Computed values

Nb3N2 (10-11) surface (R-3c), 6.5 Å film
functional: HISS
remark: doubtful: it includes the strain energy of another functional's geometry
surface energy per unit area: 2.63 J/m2

PdTe2 (P-3m1), Ru substituting for Pd, 1 in 9
functional: PBEsol
near-Fermi-level density of states (DOS, window half-width ≈ 0.4 eV): 0.430 states/eV per atom

YScInN3 (P2/m), C_N (next to 3 In, 1 Sc and 2 Y), 1 in 12
functional: r2SCAN+D3(BJ)-ATM
calculated maximum bandgap in the neighbourhood of the Fermi energy: 1.193 eV
calculated HOMO-LUMO gap: 0.000 eV

CdSnWO6 (P42nm)
functional: HSE06
calculated maximum bandgap in the neighbourhood of the Fermi energy: 3.586 eV
calculated HOMO-LUMO gap: 3.586 eV

HfNb2C2 (C2/m), W_Nb, 1 in 14
functional: HISS
near-Fermi-level density of states (DOS, window half-width ≈ 0.4 eV): 0.219 states/eV per atom

ordered Ge2.5Si1.5C (Imm2)
functional: OFR2
remark: doubtful: it includes the strain energy of another functional's geometry
E_form: 0.35 eV per atom

TaNb3O8 (Immm)
functional: PBEsol
remark: without LO-TO splitting
ω_max(Γ): 685 cm-1

Zn2GeO4 (I-42d)
functional: PBEsol
E_form: -1.62 eV per atom